{"compound": "amorphous Si₃₆N₂₂C₂₈H₅₄ (SiCN:H, [H] = 39 at.%)", "system": "reaction Si-H + CH3OH → Si-OCH3 + H2 of one molecule with one Si-H bond, at one 1.49 Å bond picked for a low transition state, with the attacked Si bonded to 1 H, 2 N and 1 C, and the leaving H to 1 Si, at the transition state", "method": "r²SCAN+rVV10", "remark": "the glass is a bond-switching model; other bonds change too", "Bader charge of the attacked Si [e]": 2.85, "Bader charge of the leaving H [e]": -0.03, "Bader charge of the molecule's O [e]": -1.36, "Bader charge of the transferred H [e]": 0.01}
{"compound": "carbon-doped oxide (SiCOH) with two CH3 for every three Si (amorphous Si₂₇C₁₈O₄₅H₅₄ model)", "system": "reaction Si-O + HCl → Si-Cl + H-O of one molecule with one Si-O bond, at the top of the reaction barrier for one typical 1.62 Å bond, first shell of attacked Si: 4 O, of departing O: 2 Si, starting angle at O 139°", "method": "r²SCAN+rVV10", "remark": "the glass is a bond-switching model", "Bader charge of the attacked Si [e]": 3.22, "Bader charge of the leaving O [e]": -1.55, "Bader charge of the molecule's Cl [e]": -0.72, "Bader charge of the transferred H [e]": 0.65}